{"formula": "HfS8Ti2Zr", "sg": "P2", "xc": "PBE", "mh* (harmonic average over directions) [m_e]": 0.251, "VRH shear modulus G [GPa]": 39.11, "VRH Young's modulus [GPa]": 95.46, "maximum zone-centre phonon frequency ω_max of the modelled cell [1/cm]": 379.6, "excess enthalpy over a mechanical mixture of P21212 ZrTiS4 and P21212 HfTiS4 [meV atom⁻¹]": 0.077}
{"formula": "Al2As4BGa", "sg": "P-42m", "xc": "PBEsol", "mh* (harmonic average over directions) [m_e]": 0.180, "VRH shear modulus G [GPa]": 49.57, "VRH Young's modulus [GPa]": 123.9, "maximum zone-centre phonon frequency ω_max of the modelled cell [1/cm]": 530.4, "excess enthalpy over a mechanical mixture of P-43m Al3GaAs4 and P-43m GaB3As4 [meV atom⁻¹]": 66.32, "Hill-averaged Poisson ratio": 0.250}
{"formula": "AlGa5As4Sb2", "sg": "P1", "xc": "WC", "remark": "doubtful: the gap is so narrow that the bands may be inverted", "mh* (harmonic average over directions) [m_e]": 0.053}
{"formula": "α-Ga2O3", "xc": "PBEsol", "mh* (harmonic average over directions) [m_e]": 1.415}
{"formula": "Al2Ga2NP3", "sg": "I-42m", "xc": "PW91", "mh* (harmonic average over directions) [m_e]": 0.554}
{"formula": "Al2As3Ga4P3", "sg": "Cm", "xc": "LDA", "mh* (harmonic average over directions) [m_e]": 0.192}
{"formula": "Al5PAs4", "sg": "I-4m2", "xc": "PBEsol", "mh* (harmonic average over directions) [m_e]": 0.255, "VRH shear modulus G [GPa]": 40.67, "VRH Young's modulus [GPa]": 103.3, "second-order elastic constant C11 [GPa]": 137.8, "second-order elastic constant C12 [GPa]": 31.34}
{"formula": "MoSe4W", "sg": "C2/m", "xc": "PBE+D3(BJ)", "mh* (harmonic average over directions) [m_e]": 0.897}
{"formula": "H4K3Rb", "sg": "Pm-3m", "xc": "PBE", "mh* (harmonic average over directions) [m_e]": 1.075, "VRH shear modulus G [GPa]": 10.17, "VRH Young's modulus [GPa]": 24.42, "maximum zone-centre phonon frequency ω_max of the modelled cell [1/cm]": 642.6, "excess enthalpy over a mechanical mixture of Fm-3m RbH and Fm-3m KH [meV atom⁻¹]": 7.069, "Hill-averaged Poisson ratio": 0.201}
{"formula": "BiLi4NbO12TaV", "sg": "R3", "xc": "PW91", "mh* (harmonic average over directions) [m_e]": 1.946}
{"formula": "Bi2InSbS2Te4", "sg": "Pm", "xc": "LDA", "remark": "doubtful: the gap is so narrow that the bands may be inverted", "mh* (harmonic average over directions) [m_e]": 0.187}
{"formula": "MoNa4O8W", "sg": "F-43m", "xc": "PBEsol", "mh* (harmonic average over directions) [m_e]": 5.051, "VRH shear modulus G [GPa]": 30.21, "VRH Young's modulus [GPa]": 76.70, "maximum zone-centre phonon frequency ω_max of the modelled cell [1/cm]": 923.7, "excess enthalpy over a mechanical mixture of Fd-3m Na2WO4 and Fd-3m Na2MoO4 [meV atom⁻¹]": -0.093, "Hill-averaged Poisson ratio": 0.269}
{"formula": "CdI2-type GeI2", "sg": "P-3m1", "case": "free-standing 2D crystal, 2 layers", "xc": "LDA", "remark": "doubtful", "mh* (harmonic average over directions) [m_e]": 1.289}
{"formula": "Cd3MgO8Zn4", "sg": "R-3m", "xc": "mBJ", "remark": "doubtful", "mh* (harmonic average over directions) [m_e]": 0.890}
{"formula": "O5Pt3SZn", "sg": "Pm", "xc": "WC", "remark": "doubtful", "mh* (harmonic average over directions) [m_e]": 0.680}
{"formula": "Be2Cd3Te6Zn", "sg": "P1", "xc": "PBE", "mh* (harmonic average over directions) [m_e]": 0.241}